Computed values

[PET-OMat-S (machine-learned potential)] AlB4P5 (space group Cm): bulk modulus = 127 GPa
[HSE03] Ta3Zr2N5 (space group R-3m): computed band gap = 0.0 eV
[DFT-PBEsol] CrFe2 (space group Fmmm), +1% biaxial strain in the (001) plane, other dimensions held: mean distance to the nearest neighbour = 2.429 Å, shortest distance from Cr to its first shell of neighbours = 2.429 Å, longest distance from Cr to its first shell of neighbours = 2.433 Å
[DFT-PBEsol] In3Ni2 (space group C2/m), at a pressure of 0.5 GPa: density of states within about 0.2 eV of the Fermi level = 0.515 states/eV per atom
[vdW-DF-C09] In2NiCuAg4 (space group Pmm2): density of states within about 0.2 eV of the Fermi level = 0.392 states/eV per atom
[DFT (LDA)] In4PBi3 (space group Amm2), +1% uniaxial strain along [010], other dimensions held: density of states within about 0.2 eV of the Fermi level = 0.451 states/eV per atom, energy relative to the unstrained cell = 0.334 meV/atom, uniaxial stress, positive in tension = 0.663 GPa
[DFT-PBEsol] TiHfSr2O6 (space group P4/mcc): mean electron mass = 0.81 electron masses
[DFT (LDA)] YIn2AlN4 (space group I-4m2) (remark: doubtful: it includes the strain energy of another functional's geometry): energy of formation = -0.8 eV per atom